formula, symmetry, system, theory, remark, result
La3K3S3TeSe2, #8, -, DFT-PBEsol, -, cell volume per atom 30.7 A^3/atom
ZrHf3O8, #115, -2.25% biaxial strain in the (100) plane, PET-MAD-S 1.6+D3(BJ) (machine-learned potential), -, energy difference ΔE with respect to the unstrained lattice 11.72 meV per atom; avg. in-plane stress (+ = tension) -7.933 GPa
Mo2TaN, #12, -, rev-vdW-DF2, -, mean density of states in a window of roughly ±0.2 eV centred on EF 0.564 states/eV per atom; average Fermi velocity 4.837 10⁵ m/s
AlIn3P4, #160, +2.25% shear strain between [11-20] and [0001], DFT-PBEsol, -, energy difference ΔE with respect to the unstrained lattice 1.159 meV per atom; shear stress 0.685 GPa
TaCr2, Fd-3m, -1% uniaxial strain along [111], DFT-r2SCAN, -, minimum optical phonon frequency ω_min at the Γ point (imaginary modes negative) 154.6 cm-1
In2Zn3Te2, #166, -, DFT-HSE06, -, theoretical E_gap 0.00 eV
Hg2CdMgSeTe3, #8, -, WC, doubtful: it includes the strain energy of another functional's geometry, ΔE_mix vs. Cm MgCd3SeTe3 and Cm MgHg3SeTe3 -2.149 meV per atom
YHfNO2, I212121, -, r²SCAN+D3(BJ), -, cell volume per atom 13.0 A^3/atom
MgGa4P4S, R3m, -, DFT-r2SCAN, -, static dielectric constant 10.5
SnMg4Ca4Ge3, #107, -, r²SCAN+SOC, -, ΔE_mix vs. P4/nmm CaMgSn and P4/nmm CaMgGe 11.53 meV per atom
Al5InAsSb5, #156, at 6 GPa, DFT-HSE06, -, a 4.231 Å; unit-cell parameter c 20.68 Å; density 4.835 g/cm^3; average nearest-neighbor distance 2.558 Å; minimum first-shell distance around Al 2.394 Å; longest Al–neighbour distance in the first coordination sphere 2.594 Å
CuLiNaPS4, #82, -0.8% biaxial strain in the (001) plane, DFT (LDA), -, theoretical minimum direct band gap 2.189 eV